DFT results

PBEsol ΔSCF on r2SCAN+rVV10 geometries gives a Hf atom (in C13H17HfO; bonded to O and 10 C, and to O of the surface) of reacted Hf(MeCp)2Me(OMe) (split into C13H17HfO (on Mo and O) and CH3 (on Mo)) on Mo(110) with one threefold-site O atom per two top-layer Mo atoms (2×1 periodicity) (coverage 0.55 × 10¹⁴ cm⁻²) (remark: not checked against measurements; other products may be lower; less sure for a transition metal in a compound) a core-level Hf 4f7/2 binding-energy shift (relative to Hf bonded to O and 11 C in gaseous Hf(MeCp)2Me(OMe), after adding the adsorbate-free surface's work function) of 0.46 eV.
RPBE ΔSCF on r2SCAN+rVV10 geometries gives a Hf atom (in C6H18HfN3; bonded to 3 N, and to 3 Pt of the surface) of the adsorbed product of the step Hf(NMe2)4 → Hf(NMe2)3* + NMe2* on bare (111)-oriented platinum surface (coverage 0.94 × 10¹⁴ cm⁻²) (remark: not checked against measurements; the program warned about the relaxation's electronic state; the product may have lower forms; less sure for a transition metal in a compound) a ΔBE(Hf 4f7/2) + Φ(adsorbate-free surface), relative to Hf coordinated to 4 N in gaseous Hf(NMe2)4 of 0.44 eV.
r2SCAN ΔSCF on r2SCAN+rVV10 geometries predicts that a Hf atom (bonded to 12 C) of intact adsorbed HfCp2Me2 on hydroxylated (-111) face of monoclinic-phase HfO2 bearing 2.3 terminal and 2.3 bridging OH groups per square nanometer (coverage 0.76 × 10¹⁴ cm⁻²) (remark: not checked against measurements; less sure for a transition metal in a compound) has a core-level Hf 4f7/2 binding-energy shift (relative to Hf bonded to 12 C in gaseous HfCp2Me2) of 0.05 eV, an initial-state part of the Hf 4f7/2 shift (relative to Hf bonded to 12 C in gaseous HfCp2Me2) of 1.00 eV and a final-state (screening) part of the Hf 4f7/2 shift (relative to Hf bonded to 12 C in gaseous HfCp2Me2) of -0.95 eV.
r2SCAN ΔSCF on r2SCAN+rVV10 geometries gives a Hf atom (in C6H18HfN3; bonded to 3 N, and to C of the surface) of the adsorbed product of the step C-H* + Hf(NMe2)4 → C-Hf(NMe2)3* + HNMe2 on diamond(111) slab whose top C atoms each bear a single H (coverage 1.14 × 10¹⁴ cm⁻²) (remark: not checked against measurements; the product may have lower forms; less sure, as electrons probably drifted into a level that the hole pulls down; less sure for a transition metal in a compound) a Hf 4f7/2 binding energy shift relative to Hf bonded to 4 N in gas-phase Hf(NMe2)4 of -0.23 eV and a final-state (screening) contribution to the Hf 4f7/2 core-level shift relative to Hf bonded to 4 N in gaseous Hf(NMe2)4 of -1.22 eV.
r2SCAN ΔSCF on r2SCAN+rVV10 geometries gives a Hf atom (in C6H18HfN3; bonded to 3 N, and to 3 O of the surface) of reacted Hf(NMe2)4 (split into C6H18HfN3 (on O and Ti) and C2H6N (on Ti)) on bare rutile-phase TiO2 (110) substrate (coverage 0.87 × 10¹⁴ cm⁻²) (remark: not checked against measurements; other products may be lower; less sure for a transition metal in a compound) a Hf 4f7/2 binding energy shift relative to Hf bonded to 4 N in gas-phase Hf(NMe2)4 of 1.87 eV, a Hf 4f7/2 core-level shift, initial-state term, relative to Hf with 4 N neighbors in gaseous Hf[N(CH3)2]4 of 2.98 eV and a final-state (screening) contribution to the Hf 4f7/2 core-level shift relative to Hf bonded to 4 N in gaseous Hf(NMe2)4 of -1.11 eV.
r2SCAN ΔSCF on r2SCAN+rVV10 geometries predicts that a Hf atom (in C7H17HfN2O2; bonded to 2 N and 2 O, and to 2 O of the surface) of the adsorbed product of the step O-Hf(NEtMe)3* + HCOOH → O-Hf(NEtMe)2(O2CH)* + HNEtMe (earlier: Hf(NEtMe)4 binds at O-H and loses NEtMe as HNEtMe) on α-cristobalite SiO2(101) with 4.9 single silanols per nm² (coverage 0.61 per nm²) (remark: not checked against measurements; the product may have lower forms; less sure for a transition metal in a compound) has a hafnium 4f7/2 photoemission binding-energy shift ΔEb, referenced to Hf bound to 4 N in tetrakis(ethylmethylamino)hafnium gas of 1.72 eV, a ΔEIS(Hf 4f7/2) relative to Hf bonded to 4 N in gaseous Hf(NEtMe)4 of 2.05 eV and a final-state (screening) contribution to the Hf 4f7/2 core-level shift relative to Hf bonded to 4 N in gaseous Hf(NEtMe)4 of -0.33 eV.